Computed values

[r2SCAN+rVV10] perovskite cell of 8 SrTiO3 units with 4 of its strontium atoms replaced by calcium, one quasi-random cell, (001) film at -2% biaxial strain, space group P42mc (remark: not checked against measurements; for one orientation of the dopants): mean in-plane stress (positive for tension) = -3.8 GPa